Simulation summary

the gas-phase reaction Ni(Me-amd)2 → Ni(Me-amd) + Me-amd (Me-amd: N,N'-dimethylacetamidinate) was studied in a collision-limit estimate on r2SCAN-D4//PBE0-D3(BJ) with Lindemann falloff (remark: not checked against measurements), where its log10 of the upper-bound rate coefficient in s⁻¹ (300 °C, 100 Pa N₂ buffer gas) equals -12.6.
Within hybrid DFT (HSE06), near-interfacial nitrogen vacancy in the Al₂O₃/Al₀.₂₅Ga₀.₇₅N(0001) system (4.0 Å from interface 1 toward the Al₀.₂₅Ga₀.₇₅N bulk, Ga-polar Al₀.₂₅Ga₀.₇₅N(0001) in contact with Al₂O₃, site with 2 Al, 2 Ga nearest neighbours) (remark: one site in one model; this method missed its lab check) is found to have an effective correlation energy U_eff at charge state +2 of -0.02 eV, an effective correlation energy U_eff at charge state +1 of 2.72 eV and an effective correlation energy U_eff at charge state 0 of 0.25 eV.
the gas-phase dissociative ionization e⁻ + GaMe3(NHMe2) → GaMe3 + HNMe2⁺ + 2 e⁻ was studied in B2GP-PLYP-D3(BJ)//ωB97X-D3(BJ) (remark: not checked against measurements), where its 0 K thermochemical limit for the reaction equals 9.09 eV.
An In atom (neighbours O at 2.05, 2.16, 2.18, 2.27 and 2.32 Å; H at 2.02 Å; nearest metal Ga at 3.06 Å; 2.02 Å from the defect) at interstitial H (charge 0; as H on metal; nearest metals In at 2.0 Å, Ga at 2.1 Å, Ga at 2.7 Å, Ga at 2.7 Å and In at 2.8 Å) in amorphous InGaZnO₄ generated with a cooling rate of 3 K/ps was studied in HSE06 on r2SCAN geometries (remark: a learned potential made the glass; the structure isn't a minimum in HSE06; this form is never the stable one in HSE06), where its s contribution to the local spin moment in the PAW sphere equals -0.007 electrons, its p-orbital spin population in the atom's PAW sphere equals 0.003 electrons and its spin-up minus spin-down d occupation in the atom's PAW sphere equals 0.018 electrons.
Within DFT (r2SCAN), an O atom (bonded to 1 In and 2 Ga; 3.35 Å from the defect) at an O vacancy holding one H (charge +1; as H on metal; the missing O was bonded to 1 In and 2 Ga; nearest metals Ga at 1.8 Å, In at 2.2 Å, Ga at 2.3 Å, Ga at 3.4 Å and Ga at 3.7 Å) in amorphous In-Ga oxide (In:Ga = 1:5) (remark: such values missed their lab check; a learned potential made the glass) is found to have an oxygen-17 quadrupolar coupling C_Q of 5.58 MHz and an asymmetry η_Q of the quadrupole coupling tensor of 0.12.
an M-phase (P21/c) ZrO₂ (100) film with 6 layers of metal ions and vacuum on both sides (28 Å² surface cell with 2 O chemisorbed on each side of the slab in a peroxide configuration) was studied in r2SCAN+rVV10 (remark: the same calculation in HSE06 missed its lab check; the k-mesh can miss a band edge), where its IE from the bulk valence band edge (two-face mean) equals 9.12 eV.
The reaction O-H* + Mo(NtBu)2(NMe2)2 → O-Mo(NtBu)2(NMe2)* + HNMe2 (Mo(NtBu)2(NMe2)2 = bis(tert-butylimido)bis(dimethylamido)molybdenum) at a full inhibitor layer of bis(dimethylamino)dimethylsilane (bound by SiMe2(NMe2)2 + H* → SiC4H12N* + C2H7N; 1.8 per nm²), less one molecule per cell, on a-Al₂O₃ (7.2 OH/nm²) (slab cell with a surface area of 1.11 nm²) was studied in r2SCAN+rVV10 (remark: not checked against measurements; one patch of a glass that a learned potential made; the slab has a lower form; the top may be a constrained point on the way into the layer), where its apparent activation energy relative to the separated reactants equals -0.61 eV and its ΔE_TS = E_TS(with inhibitor) − E_TS(without inhibitor), best site on each surface equals 0.57 eV.
H₂O on GaN(10-10) (F on every top Ga, H on every top N, one each) (1.01 intact molecules per nm²) was studied in rev-vdW-DF2//r2SCAN+rVV10 (remark: not checked against measurements), where its adsorption energy (negative if bound) equals -0.64 eV.